Calculated properties

With r2SCAN+rVV10, we obtain for a (10-10)-oriented surface of NiCuSn2 (space group P-3m1, trigonal) (13.9 Å film) a density of states within about 0.2 eV of the Fermi energy of 0.459 states/eV per atom.

With r2SCAN+D3(BJ)-ATM, we obtain for a (11-20)-oriented surface of Sc2AsS (space group R-3m, rhombohedral) (9.3 Å film) an electron work function of 3.35 eV.

Calculations on an isolated sheet of Bi2Sb4Se3Te6 (space group Cm, monoclinic) (2 layers) with HSE06+D3(BJ) yield an electron effective mass m* of 0.10 m_0.

With PET-OMat-S (machine-learned potential), we obtain for Ga_Ge in hexagonal MnCoGe (space group P63/mmc, hexagonal) (1 in 12) an energy of substitution of 0.09 eV.

Calculations on Na substituting for Zn in Cu2ZnGeTe4 (space group I-42m) (1 in 4) with BEEF-vdW yield a computed occupied-unoccupied gap of 0.000 eV.

With r2SCAN, we obtain for O_i^× in WB2 (space group R-3m, rhombohedral) (36-atom cell, B-rich) an energy of formation of 1.09 eV.

With r2SCAN, we obtain for the (100) surface of Cd4FeOSe4 (space group I-4) (18.1 Å film) (remark: doubtful) a density of states within about 0.2 eV of the Fermi energy of 0.124 states/eV per atom.

With PBEsol, we obtain for Sn_In in PdNi4In (space group F-43m, cubic) (1 in 4) a density of states within about 0.4 eV of the Fermi energy of 1.145 states/eV per atom.

Calculations on the (100) surface of SnGe2Se2Te (space group Cmc21) (8.7 Å film) with HSE06 yield a CBM depth below vacuum of 3.72 eV.

Calculations on Ca4SnP (space group P4/mmm, tetragonal) with LDA yield a density of states within about 0.2 eV of the Fermi energy of 0.442 states/eV per atom.

With r2SCAN+SOC, we obtain for an isolated sheet of Sc2PTe2 (space group R-3m, rhombohedral) (1 layer) an electron work function of 5.63 eV.

With LDA, we obtain for Ca3AlO (space group Pm-3m) a mean atomic volume of 21.0 Å^3/atom.

With HSEsol, we obtain for the (0001) surface of Cu3Si (space group P63/mmc) (6.1 Å film) a computed VBM–CBM gap of 0.00 eV.

With r2SCAN, we obtain for Au substituting for Zn in ZnGa2S4 (space group P-42m) (1 in 4) a unit-cell edge length a of 5.175 Å, a unit cell dimension c of 5.495 Å, an average nearest-neighbor distance at the 4-coordinate dopant site of 2.450 Å and an atomic volume change ΔΩ/Ω0 of 1.483 %.

With PET-OMAD-S (machine-learned potential), we obtain for a (10-11)-oriented surface of V2WMo2 (space group R-3m, rhombohedral) (7.2 Å film) a specific surface energy of 3.37 J/m2.

Calculations on V_S^× (next to 1 H) in HSbS2 (space group P-1, triclinic) (32-atom cell) with MS1 yield a computed widest gap in the density of states around EF of 1.602 eV and a computed occupied-unoccupied gap of 1.602 eV.

With BEEF-vdW, we obtain for a neutral Ca vacancy (13-fold site) in Ca2Pb (space group Pnma) (24-atom cell, Pb-rich) (remark: doubtful: it includes the strain energy of another functional's geometry) an energy of formation of 0.65 eV.

Calculations on Lu2Zr2O7 (space group C2/m, monoclinic) with HISS yield a computed direct gap Eg,dir of 6.754 eV.

Calculations on the (11-20) surface of MnHgTe2 (space group R-3m) (3.8 Å film) with r2SCAN yield a CBM depth below vacuum of 4.35 eV.

With PBEsol, we obtain for Pb_Si (next to 4 Mn and 1 Si) in MnFeSi4 (space group P4/mmm, tetragonal) (1 in 36) (remark: doubtful) a total magnetic moment per cell of 4.259 μ_B.

With HSE06, we obtain for the (11-20) surface of BaRuPtO6 (space group P312) (10.5 Å film) a CBM depth below vacuum of 4.91 eV.

Calculations on Ba2Ge6Te7Se (space group Cm, monoclinic) with PBEsol (remark: doubtful: the cell and its end members may not have kept one structure) yield a mixing energy relative to BaGe3Se4 and BaGe3Te4 in the Pm structure of 13.54 meV/atom.

Calculations on La2PtPdAsP (space group Cm, monoclinic) with PBEsol yield a mean atomic volume of 21.1 Å^3/atom.

Calculations on Pb_Al (site 2 of 2) in La5InAl4 (space group P4/mmm, tetragonal) (1 in 16) with r2SCAN+SOC (remark: doubtful: it includes the strain energy of another functional's geometry) yield an energy of substitution of -0.54 eV.